Simulation summary

trigonal tin(IV) sulfide (P-3m1), 1T polytype, uniaxial tension along [2-1-10], all other stress components relaxed / rev-vdW-DF2 / true stress at 15% tensile strain: 9.05 GPa
Co (P63/mmc), under a constant hydrostatic pressure of 8 GPa, in tension along [0001], other stresses relaxed, stress and strain counted from the hydrostatic state / RPBE / true stress at 1% tensile strain: 3.72 GPa / true stress at 2.5% tensile strain: 8.82 GPa / true stress at 5% tensile strain: 16.2 GPa / true stress at 7.5% tensile strain: 22.5 GPa / true stress at 10% tensile strain: 27.6 GPa
cubic scandium mononitride (Fm-3m), under [100] uniaxial tensile stress / RPBE (remark: past the first instability in r2SCAN) / true stress at 5% tensile strain: 11.3 GPa / true stress at 7.5% tensile strain: 14.6 GPa / true stress at 10% tensile strain: 16.9 GPa / true stress at 12.5% tensile strain: 18.3 GPa / true stress at 15% tensile strain: 19.0 GPa / true stress at 17.5% tensile strain: 19.3 GPa
hexagonal cadmium(II) selenide (P63mc), wurtzite, uniaxial tension along [0001], all other stress components relaxed / GGA-PBEsol / true stress at 1% tensile strain: 0.60 GPa / true stress at 2.5% tensile strain: 1.52 GPa / true stress at 5% tensile strain: 3.09 GPa / true stress at 7.5% tensile strain: 4.69 GPa / true stress at 10% tensile strain: 6.23 GPa / true stress at 12.5% tensile strain: 7.60 GPa
ZrO2 (P42/nmc), tetragonal structure, in tension along [110], other stresses relaxed / GGA-PBEsol (remark: past the first instability in r2SCAN) / true stress at 5% tensile strain: 19.7 GPa / true stress at 7.5% tensile strain: 28.5 GPa / true stress at 10% tensile strain: 36.2 GPa / true stress at 12.5% tensile strain: 43.8 GPa / true stress at 15% tensile strain: 50.6 GPa / true stress at 17.5% tensile strain: 56.3 GPa
IrO2 (P42/mnm), rutile-type structure, in tension along [001], other stresses relaxed / GGA-PBEsol (remark: past the first instability in r2SCAN) / true stress at 15% tensile strain: 58.7 GPa / true stress at 17.5% tensile strain: 59.2 GPa / true stress at 20% tensile strain: 57.9 GPa
NbN (Fm-3m), under a constant hydrostatic pressure of 4 GPa, in tension along [111], other stresses relaxed, stress and strain counted from the hydrostatic state / RPBE (remark: in r2SCAN the structure is unstable, or nearly so, even before it's strained) / true stress at 15% tensile strain: 24.7 GPa / true stress at 17.5% tensile strain: 31.3 GPa / true stress at 20% tensile strain: 38.5 GPa / true stress at 22.5% tensile strain: 46.2 GPa / true stress at 25% tensile strain: 53.8 GPa / true stress at 27.5% tensile strain: 60.9 GPa
NiSi (Pnma), MnP-type structure, axes b < a < c, in uniaxial strain normal to (010), lateral lattice held / GGA-PBEsol (remark: not well converged with the k-mesh, so an early peak may not be real) / true stress at 1.2% tensile strain: 2.93 GPa / true stress at 3% tensile strain: 7.02 GPa / true stress at 6% tensile strain: 13.3 GPa / true stress at 9% tensile strain: 19.0 GPa / true stress at 12% tensile strain: 23.6 GPa
tetragonal diplatinum silicide (I4/mmm), under [001] uniaxial tensile stress / GGA-PBEsol (remark: past the first instability in r2SCAN) / true stress at 32.5% tensile strain: 33.3 GPa / true stress at 35% tensile strain: 33.8 GPa / true stress at 37.5% tensile strain: 34.2 GPa / true stress at 40% tensile strain: 34.4 GPa / true stress at 42.5% tensile strain: 34.4 GPa / true stress at 45% tensile strain: 34.3 GPa
cubic trimolybdenum silicide (Pm-3n), Cr3Si-type, uniaxial tension along [100], other stress components relaxed / RPBE (remark: past the first instability in r2SCAN) / true stress at 20% tensile strain: 34.4 GPa / true stress at 22.5% tensile strain: 35.2 GPa / true stress at 25% tensile strain: 35.7 GPa / true stress at 27.5% tensile strain: 36.0 GPa / true stress at 30% tensile strain: 36.1 GPa / true stress at 32.5% tensile strain: 36.2 GPa
tetragonal niobium trialuminide (I4/mmm), D0_22, constant P = −2 GPa, tension ∥ [001], other stress components relaxed, stress and strain relative to the hydrostatic reference / r²SCAN / true stress at 1% tensile strain: 2.63 GPa / true stress at 2.5% tensile strain: 6.36 GPa / true stress at 5% tensile strain: 12.0 GPa / true stress at 7.5% tensile strain: 16.9 GPa / true stress at 10% tensile strain: 21.0 GPa / true stress at 12.5% tensile strain: 24.3 GPa
tetragonal pentamolybdenum trisilicide (I4/mcm), W5Si3-type, uniaxial tension along [001], other stress components relaxed / r²SCAN / true stress at 1% tensile strain: 3.42 GPa / true stress at 2.5% tensile strain: 8.04 GPa / true stress at 5% tensile strain: 14.3 GPa / true stress at 7.5% tensile strain: 19.1 GPa
molybdenum (Im-3m), ordered alloy formed by replacing 1 out of every 16 Mo atoms with Re, charge-neutral Mo15Re cell with Pm-3m symmetry, uniaxial tensile loading along [100], all other stress components relaxed to zero / r²SCAN / true stress at 1% tensile strain: 4.11 GPa / true stress at 2.5% tensile strain: 9.89 GPa / true stress at 5% tensile strain: 18.1 GPa / true stress at 7.5% tensile strain: 24.2 GPa / true stress at 10% tensile strain: 28.6 GPa / true stress at 12.5% tensile strain: 30.6 GPa
NaCl (Fm-3m), in tension along [110], other stresses relaxed / RPBE / true stress at 15% tensile strain: 2.98 GPa / true stress at 15.6% tensile strain: 3.05 GPa / true stress at 16.2% tensile strain: 3.10 GPa / true stress at 16.9% tensile strain: 3.16 GPa / true stress at 17.5% tensile strain: 3.21 GPa / true stress at 18.1% tensile strain: 3.26 GPa
tetragonal titanium monoaluminide (P4/mmm), CuAu-type (L1_0) structure, tension along [001] under constant 2 GPa triaxial (hydrostatic) tension, other stress components relaxed, stress and strain taken from the hydrostatic reference / r²SCAN (remark: past the first instability in r2SCAN) / true stress at 5% tensile strain: 6.38 GPa / true stress at 7.5% tensile strain: 9.33 GPa / true stress at 10% tensile strain: 12.0 GPa / true stress at 12.5% tensile strain: 14.5 GPa / true stress at 15% tensile strain: 17.1 GPa / true stress at 17.5% tensile strain: 19.7 GPa
wolfram (Im-3m), ordered alloy formed by replacing 1 out of every 16 W atoms with La, charge-neutral W15La cell with Pm-3m symmetry, uniaxial tensile loading along [100], all other stress components relaxed to zero / r²SCAN / true stress at 1% tensile strain: 3.86 GPa / true stress at 2.5% tensile strain: 9.03 GPa / true stress at 5% tensile strain: 16.2 GPa / true stress at 7.5% tensile strain: 21.8 GPa / true stress at 10% tensile strain: 25.1 GPa / true stress at 12.5% tensile strain: 25.2 GPa
cubic nickel (Fm-3m), under [100] uniaxial tensile stress / GGA-PBEsol (remark: past the first instability in PBEsol) / true stress at 15% tensile strain: 27.1 GPa / true stress at 17.5% tensile strain: 30.1 GPa / true stress at 20% tensile strain: 32.6 GPa / true stress at 22.5% tensile strain: 35.0 GPa / true stress at 25% tensile strain: 37.1 GPa / true stress at 27.5% tensile strain: 38.7 GPa
cubic platinum dialuminide (Fm-3m), fluorite lattice, [111] tensile loading under constant 4 GPa hydrostatic confinement, all other strains free to relax, stress and strain as increments from the hydrostatic preload / r²SCAN (remark: past the first instability in r2SCAN) / true stress at 30% tensile strain: 21.5 GPa / true stress at 32.5% tensile strain: 21.9 GPa / true stress at 33.8% tensile strain: 22.1 GPa / true stress at 35% tensile strain: 22.0 GPa / true stress at 36.2% tensile strain: 21.2 GPa / true stress at 37.5% tensile strain: 20.0 GPa
cubic barium tin oxide (Pm-3m), cubic perovskite, uniaxial tensile stress along [100], all other stress components zero / GGA-PBEsol (remark: past the first instability in r2SCAN) / true stress at 22.5% tensile strain: 19.7 GPa / true stress at 25% tensile strain: 19.6 GPa / true stress at 27.5% tensile strain: 19.3 GPa / true stress at 30% tensile strain: 18.9 GPa
hexagonal hafnium metal (P63/mmc), under [2-1-10] uniaxial tensile stress / RPBE / true stress at 1% tensile strain: 1.38 GPa / true stress at 2.5% tensile strain: 3.17 GPa / true stress at 5% tensile strain: 5.29 GPa / true stress at 6.2% tensile strain: 5.68 GPa / true stress at 6.8% tensile strain: 5.69 GPa / true stress at 7.5% tensile strain: 5.65 GPa
hexagonal boron nitride (P63mc), wurtzite, uniaxial tension along [2-1-10], all other stress components relaxed / RPBE / true stress at 1% tensile strain: 8.48 GPa / true stress at 2.5% tensile strain: 20.2 GPa / true stress at 5% tensile strain: 37.3 GPa / true stress at 7.5% tensile strain: 51.4 GPa / true stress at 10% tensile strain: 62.8 GPa / true stress at 12.5% tensile strain: 71.7 GPa
hexagonal beryllia (P63mc), wurtzite, uniaxial tension along [0001], all other stress components relaxed / GGA-PBEsol / true stress at 10.9% tensile strain: 33.5 GPa / true stress at 12.5% tensile strain: 32.4 GPa
tetragonal titania (P42/mnm), rutile structure, uniaxial tensile stress along [100] / r²SCAN / true stress at 1% tensile strain: 1.53 GPa
cubic CuBe (Pm-3m), under [111] uniaxial tensile stress / GGA-PBEsol (remark: past the first instability in r2SCAN) / true stress at 27.5% tensile strain: 26.8 GPa / true stress at 30% tensile strain: 26.1 GPa
ruthenium metal (P63/mmc), ordered alloy formed by replacing 1 out of every 16 Ru atoms with Mn, cell formula Ru15Mn, SG P-6m2, charge 0, tensile axis [0001], other σ_ij = 0 / r²SCAN / true stress at 1% tensile strain: 5.15 GPa / true stress at 2.5% tensile strain: 12.4 GPa / true stress at 5% tensile strain: 23.3 GPa / true stress at 7.5% tensile strain: 31.4 GPa / true stress at 8.8% tensile strain: 33.8 GPa / true stress at 10% tensile strain: 34.7 GPa
cubic equiatomic cobalt-iron (Pm-3m), under [111] uniaxial tensile stress / RPBE / true stress at 1% tensile strain: 2.91 GPa / true stress at 2.5% tensile strain: 6.73 GPa / true stress at 5% tensile strain: 11.9 GPa / true stress at 7.5% tensile strain: 15.8 GPa / true stress at 10% tensile strain: 18.7 GPa / true stress at 12.5% tensile strain: 21.0 GPa
hexagonal tungsten monocarbide (P-6m2), WC-type, uniaxial strain perpendicular to (0001), lateral lattice parameters fixed / r²SCAN / true stress at 1.2% tensile strain: 11.6 GPa / true stress at 3% tensile strain: 27.4 GPa / true stress at 6% tensile strain: 49.8 GPa / true stress at 9% tensile strain: 67.9 GPa / true stress at 12% tensile strain: 82.3 GPa
cubic boron monophosphide (F-43m), under [110] uniaxial tensile stress / r²SCAN / true stress at 1% tensile strain: 3.88 GPa / true stress at 2.5% tensile strain: 9.30 GPa / true stress at 5% tensile strain: 17.3 GPa / true stress at 7.5% tensile strain: 24.0 GPa / true stress at 10% tensile strain: 29.6 GPa / true stress at 12.5% tensile strain: 34.1 GPa
orthorhombic zirconium disilicide (Cmcm), C49 (axes c < a < b), relaxed uniaxial tension in the [100] direction / r²SCAN / true stress at 1% tensile strain: 2.00 GPa / true stress at 2.5% tensile strain: 4.82 GPa / true stress at 5% tensile strain: 9.22 GPa / true stress at 7.5% tensile strain: 13.2 GPa
cubic indium(III) arsenide (F-43m), under [221] uniaxial tensile stress / GGA-PBEsol / true stress at 21.2% tensile strain: 8.56 GPa
indium(III) phosphide (F-43m), ordered alloy formed by replacing 1 out of every 8 In atoms with Sn, cell formula In7SnP8, SG F-43m, charge 0, tensile axis [111], other σ_ij = 0 / r²SCAN / true stress at 15% tensile strain: 10.8 GPa / true stress at 17.5% tensile strain: 11.3 GPa / true stress at 18.8% tensile strain: 11.2 GPa / true stress at 20% tensile strain: 10.8 GPa
tetragonal tantalum trialuminide (I4/mmm), D0_22, uniaxial-strain loading perpendicular to (100), no lateral relaxation / r²SCAN / true stress at 1.2% tensile strain: 3.19 GPa / true stress at 3% tensile strain: 7.63 GPa / true stress at 6% tensile strain: 14.2 GPa / true stress at 9% tensile strain: 19.7 GPa / true stress at 12% tensile strain: 24.1 GPa / true stress at 15% tensile strain: 27.5 GPa